YScGe2 [Pmc21] by r²SCAN+D3(BJ)-ATM => E_form -0.94 eV/atom
Y2FeIrGa4 [Amm2] by GGA-PBEsol (remark: not the ground state) => net magnetic moment μ 0.25 Bohr magnetons per atom